r2SCAN predicts that O-site N complexed with Hf-site Mg (N_O–Mg_Hf) in ordered Hf0.5Zr0.5O2 in Pc (C1-symmetry defect of charge -1 at a 3-fold coordinated oxygen site, polar orthorhombic structure with alternating (001) layers of hafnium and zirconium) has a bond length r(N–O) in the defect centre of 1.516 Å and a net spin magnetic moment of 0 μ_B. r2SCAN predicts that Hf-site Sr complexed with O-site N (Sr_Hf–N_O) in hafnia in Pca2_1 (C1-symmetric defect at the 3-fold O site, q = -1) has a bond length r(N–O) in the defect centre of 1.552 Å and a net spin magnetic moment of 0 μ_B.